First-principles data

crystal  symmetry  system  method  remark  mean electron mass [electron masses]
YInO3  P63/mmc  -  r2SCAN meta-GGA  -  0.35
CsAg2IBrCl  #59  (2+2) SL  DFT (PBEsol)  -  0.33
CaMg2S3  #164  -  DFT-LDA  -  0.46
CaCdSi2O6  #123  (1+1) SL  HLE17  -  0.69
Sr2H2O2ClBr  P3m1  -  DFT (PBEsol)  -  0.37
delafossite copper indium oxide  -  -  DFT (PBEsol)  -  0.49
BaSrAt4  #164  (1+1) SL  r2SCAN+D3(BJ)  doubtful  0.81
Sc2SeSF2  P4mm  1 + 1 superlattice  DFT-LDA  -  0.49
MgZnS2  #156  (2+2) SL  mTASK  -  0.32
MgZnPN3  #8  (1+1) SL  mBJ  -  0.39
HfTiGe2O8  #82  (1+1) SL  r2SCAN meta-GGA  doubtful  6.92
Cs2HfF4Br2  C2/m  -  r2SCAN meta-GGA  -  2.76
LiAuS  #63  -  r2SCAN meta-GGA  -  0.54
Al2NbVO8  #51  (2+2) SL  r2SCAN meta-GGA  doubtful  3.93
CsKNbVN4  #25  (2+2) SL  HSE06 hybrid DFT  -  0.37
K2TaNbO6  R3m  1 + 1 superlattice  r2SCAN meta-GGA  doubtful: two programs disagree under PBEsol  0.56